Simulation summary

Crystal, Symmetry, Method, Result
Sc4InSnC2, P-6m2, DFT-LDA, DOS near EF (about ±0.2 eV) 0.500 states/eV per atom
ZrAu2Ga, I4/mmm, r2SCAN meta-GGA, theoretical E_gap 0.00 eV
Ti3W3Ge2Si, P-62m, PBEsol+DMFT, long-time d-shell moment in the paramagnet (maximum over sites) 0.113 Bohr magnetons; largest instantaneous d-shell moment m_inst 1.585 Bohr magnetons; quasiparticle mass renormalization 1.055
TaAuCuZn, F-43m, HSE06 hybrid DFT, ΔEf 0.06 eV/atom
ordered Ta0.75Nb0.25Te2, R-3m, rVV10, single-crystal elastic constant C33 51.46 GPa; single-crystal elastic constant C44 10.19 GPa; Poisson's ratio (Hill) 0.261
Ta3MoC4, Pmmm, r²SCAN+SOC, atomic volume 10.9 A^3/atom
ordered AlAs0.4Sb0.6, Imm2, PET-OMAD-S (machine-learned potential), lowest ω_opt(Γ) (< 0 if imaginary) 57.01 cm⁻¹; Tr(κL)/3 at 300 K 26.78 W m-1 K-1; average κL at 300 K (isotopically pure) 27.15 W m-1 K-1
PtZn3, P-6m2, r2SCAN meta-GGA, "DOS near EF (about ±0.2 eV) 0.344 states/eV per atom; Fermi velocity averaged over the Fermi surface 8.033 10⁵ m/s; Drude ħω_p (rms average over x, y and z) 7.091 eV; in-plane Drude plasma frequency 6.533 eV; c-axis Drude plasma frequency 8.092 eV; ρ × λ (directional average) 9.806 10⁻¹⁶ Ω m²"